formula  symmetry  theory  remark  formation energy [eV per atom]
AlCdCuS3  Cm, monoclinic  HSE  doubtful: it includes the strain energy of another functional's geometry  -0.87
PdFe4Ta  F-43m, cubic  r²SCAN+rVV10  -  -0.08